formula	space group	method	remark	YPtAg–ScPtAg mixing energy (Cmcm endmembers as reference) [meV atom⁻¹]
Ag<sub>4</sub>Pt<sub>4</sub>Sc<sub>3</sub>Y	Cm	PET-MAD-S 1.6 (machine-learned potential)	doubtful	16.10